| compound | system | method | remark | result |
|---|---|---|---|---|
| OH-terminated amorphous SiO$_2$ (4.1 OH nm⁻²) | tris(methylcyclopentadienyl)yttrium adsorbed on a full inhibitor layer of (dimethylamino)trimethylsilane (bound by SiMe3(NMe2) + H* → SiC3H9* + C2H7N; 2.8 per nm²), less one molecule per cell,, at a gas pressure of 10 Pa, in a 1.45 nm² simulation cell | transition-state theory on ωB97M-V//r²SCAN+rVV10 | not checked against measurements; one patch of a glass that a learned potential made; the slab has a lower form; with estimated vibrations | log10(equilibrium coverage) of the molecularly adsorbed species at 250 °C, as a fraction of sites and with reactions neglected -4.8 |
| bare W(110) surface | trichloro(cyclopentadienyl)hafnium adsorbed on a full inhibitor layer of aniline (bound by aniline → C6H6N* + ½ H2; 2.7 per nm²), less one molecule per cell,, at a gas pressure of 10 Pa, in a 1.48 nm² simulation cell | transition-state theory on r²SCAN+rVV10 | not checked against measurements; with estimated vibrations | log10(equilibrium coverage) of the molecularly adsorbed species at 250 °C, as a fraction of sites and with reactions neglected 0.0 |
| bare Ru(0001) | bis(ethylcyclopentadienyl)ruthenium adsorbed on a full inhibitor layer of phenol (bound by phenol → C6H5O* + ½ H2; 2.5 per nm²), less one molecule per cell,, 1.57 nm² cell, gas at 10 Pa | transition-state theory on rev-vdW-DF2//r²SCAN+rVV10 | not checked against measurements; with estimated vibrations | log10(equilibrium coverage) of the molecularly adsorbed species at 250 °C, as a fraction of sites and with reactions neglected -6.7 |
| amorphous Si$_3$N$_4$ with F and NH surface densities of 4.3 and 4.3 nm⁻², respectively | tricarbonyl(2,3-dimethylbutadiene)ruthenium adsorbed, at a gas pressure of 10 Pa, in a 1.16 nm² simulation cell | transition-state theory on HSE06-D3(BJ)//r²SCAN+rVV10 | not checked against measurements; one patch of a glass that a learned potential made; the slab has a lower form | log10(equilibrium coverage) of the molecularly adsorbed species at 250 °C, as a fraction of sites and with reactions neglected -6.1 |
| bare TiN(100) | (cyclopentadienyl)tris(dimethylamido)zirconium adsorbed on a full inhibitor layer of aniline (bound by aniline → C6H6N* + ½ H2; 4.5 per nm²), 1.78 nm² cell, gas at 10 Pa | transition-state theory on optB88-vdW//r²SCAN+rVV10 | not checked against measurements; its electronic state is in doubt; with estimated vibrations | log10(equilibrium coverage) of the molecularly adsorbed species at 250 °C, as a fraction of sites and with reactions neglected -8.3 |
| OH-terminated amorphous HfO$_2$ (6.7 OH nm⁻²) | (cyclopentadienyl)tris(dimethylamido)hafnium adsorbed on a full inhibitor layer of 1,3-dimethylimidazol-2-ylidene (bound by IMe + H* → C5H9N2*; 0.8 per nm²), at a gas pressure of 10 Pa, in a 1.19 nm² simulation cell | transition-state theory on ωB97M-V//r²SCAN+rVV10 | not checked against measurements; it binds more strongly between the inhibitors; one patch of a glass that a learned potential made; with estimated vibrations | log10(equilibrium coverage) of the molecularly adsorbed species at 250 °C, as a fraction of sites and with reactions neglected -5.8 |
| bare CoSi$_2$(111) slab with a Si-Co-Si top trilayer | MoCl5 adsorbed on a full inhibitor layer of aniline (bound by aniline → C6H6N* + H*; 3.6 per nm²), at a gas pressure of 10 Pa, in a 1.10 nm² simulation cell | transition-state theory on optB88-vdW//r²SCAN+rVV10 | not checked against measurements; the adsorbed precursor is ionized, so this holds only at about one per cell; with estimated vibrations | log10(equilibrium coverage) of the molecularly adsorbed species at 400 °C, as a fraction of sites and with reactions neglected -4.5 |
| hydroxylated monoclinic ZrO2(-111), with 4.5 bridging OH per nm² | tricarbonyl(cycloheptatriene)molybdenum adsorbed, 1.33 nm² cell, gas at 10 Pa | transition-state theory on ωB97M-V//r²SCAN+rVV10 | not checked against measurements; a lower, reacted state exists; includes a rearrangement of the surface | log10(equilibrium coverage) of the molecularly adsorbed species at 250 °C, as a fraction of sites and with reactions neglected -4.3 |
| model native oxide of Mo: a-MoO$_3$, 4.1 OH nm⁻² | (2,4-dimethylpentadienyl)(ethylcyclopentadienyl)ruthenium adsorbed, at a gas pressure of 10 Pa, in a 1.46 nm² simulation cell | transition-state theory on optB88-vdW//r²SCAN+rVV10 | not checked against measurements; an electron probably moves on adsorption; its electronic state is in doubt; one patch of a glass that a learned potential made; the adsorbed molecule is an ion | log10(equilibrium coverage) of the molecularly adsorbed species at 250 °C, as a fraction of sites and with reactions neglected 0.0 |
| amorphous Al2O3 with 7.2 OH per nm² | diethylzinc adsorbed on a full inhibitor layer of (dimethylamino)trimethylsilane (bound by SiMe3(NMe2) + H* → SiC3H9* + C2H7N; 2.7 per nm²), less one molecule per cell,, 1.11 nm² cell, gas at 10 Pa | transition-state theory on rev-vdW-DF2//r²SCAN+rVV10 | not checked against measurements; one patch of a glass that a learned potential made; the slab has a lower form; with estimated vibrations | log10(equilibrium coverage) of the molecularly adsorbed species at 250 °C, as a fraction of sites and with reactions neglected -5.1 |
| bare Cu(111) surface | tricarbonyl(trimethylenemethane)ruthenium adsorbed on a full inhibitor layer of 1-hexene (bound by BuCHCH2 → C6H11* + ½ H2; 2.7 per nm²), less one molecule per cell,, at a gas pressure of 10 Pa, in a 1.48 nm² simulation cell | transition-state theory on optB88-vdW//r²SCAN+rVV10 | not checked against measurements; the inhibitors move aside, over an unknown barrier; with estimated vibrations | log10(equilibrium coverage) of the molecularly adsorbed species at 250 °C, as a fraction of sites and with reactions neglected -8.6 |
| NH$_2$- and H-passivated Si(100)-(2×1) with one of each on every dimer and the NH$_2$ groups lined up on a single side of the row | MoCl5 adsorbed on a full inhibitor layer of butanethiol (bound by BuSH + NH2* → C4H9S* + NH3; 3.4 per nm²), less one molecule per cell,, at a gas pressure of 10 Pa, in a 1.18 nm² simulation cell | transition-state theory on r²SCAN+rVV10 | not checked against measurements; with estimated vibrations | log10(equilibrium coverage) of the molecularly adsorbed species at 400 °C, as a fraction of sites and with reactions neglected -5.8 |
| bare Mo(110) surface | MoCl5 adsorbed on a full inhibitor layer of iodoethane (bound by EtI → C2H5* + I*; 2.6 per nm²), at a gas pressure of 10 Pa, in a 1.54 nm² simulation cell | transition-state theory on r²SCAN+rVV10 | not checked against measurements; the inhibitors move aside, over an unknown barrier; with estimated vibrations | log10(equilibrium coverage) of the molecularly adsorbed species at 400 °C, as a fraction of sites and with reactions neglected 0.0 |
| bare Ir(111) surface | MoCl5 adsorbed on a full inhibitor layer of aniline (bound by aniline → aniline*; 1.3 per nm²), less one molecule per cell,, at a gas pressure of 10 Pa, in a 1.59 nm² simulation cell | transition-state theory on rev-vdW-DF2//r²SCAN+rVV10 | not checked against measurements; with estimated vibrations | log10(equilibrium coverage) of the molecularly adsorbed species at 400 °C, as a fraction of sites and with reactions neglected 0.0 |